Q: What does r2SCAN+rVV10 give for a shorted capacitor of wurtzite ZnO (0001) between RuAl(110) electrodes (8 cation planes thick, CsCl-type RuAl strained to fit the film, abrupt single-domain model, at the interface that the polarization points away from) (remark: not checked against measurements; the electrode is strained by up to 6.2%; an electrode reconstructed)?
A: The areal density of contacts from the film's Zn to the electrode's Ru is 4.4 per nm², the shortest length of contacts from the film's Zn to the electrode's Ru is 3.07 Å and the mean length of contacts from the film's Zn to the electrode's Ru is 3.08 Å.